Simulation summary

Compound; Symmetry; Theory; Resistivity times mean free path along worst axis [×10⁻¹⁶ Ω m²]
Ti3NbRh4; Pmma; r2SCAN; 13.5
HfBi; Cmcm; r2SCAN; 43.1
Zn5Ga4Al2; C2/m; r2SCAN; 13.7
Ca2Pd2Ag3; C2/m; r2SCAN; 20.9